## cubic BaNbO3, Ge-for-Nb substitution (GeNb), 25% Ge-doped
SCAN results
density of states within about 0.4 eV of the Fermi level: 0.297 states/eV per atom